β-Si₃N₄(0001) functionalized with NH₂ at 6.0/nm² and NH at 6.0/nm², those unreacted N-H bonds that were held in place (19 per cell) around the step N-H* + Hf(MeCp)2Me(OMe) → N-Hf(MeCp)2(OMe)* + CH4, 1.5 nm² cell
functional: finite-field PBEsol
remark: not checked against measurements; the product may have lower forms; each bond is taken as a local mode
summed infrared intensity of their stretches (after the step, field normal to the surface): 208 km/mol

the reaction Cu(P(CH3)3)(acac)* → Cu(P(CH3)3)* + acac* on Al-terminated θ-CuAl2(001) precovered with 10.9 Al per nm², 1.83 nm² cell, acac: acetylacetonate
functional: optB88-vdW//rev-vdW-DF2
remark: the same calculation in rev-vdW-DF2 missed its lab check on clean surfaces' barriers; the saddle has no imaginary mode on a rigid slab; an earlier saddle may be higher; the top lies below the separated reactants or products
energy of the transition state relative to the gas-phase reactant: -3.28 eV

monoclinic zirconium(IV) oxide (space group No. 14), Ni incorporated on the Zr sublattice (Ni_Zr), charge +2, spin 1, about C1 symmetry, nucleus: O with 3 Zr at 2.06 to 2.14 Å, 4.73 Å from the atom with the most spin
functional: HSE06 hybrid DFT
remark: a lower, rearranged state exists
principal ¹⁷O hyperfine value (smallest in size): 0.82 MHz
principal ¹⁷O hyperfine value (middle in size): 1.01 MHz
principal ¹⁷O hyperfine value (largest in size): -16.0 MHz
core-polarization part of the isotropic ¹⁷O hyperfine coupling: 4.74 MHz

individual silver atom adsorbed on the (0001) surface of ruthenium under an equibiaxial compressive strain of 1.5%
functional: transition-state theory on PBEsol with r²SCAN+rVV10's prefactor
remark: not checked against measurements; only a scale, as the barrier is under 3 kT
rate per path of hopping in the easiest direction (25 °C): 7.5e+10 s⁻¹
rate per path of hopping in the easiest direction (100 °C): 1.3e+11 s⁻¹
rate per path of hopping in the easiest direction (250 °C): 2.4e+11 s⁻¹
rate per path of hopping in the easiest direction (400 °C): 3.4e+11 s⁻¹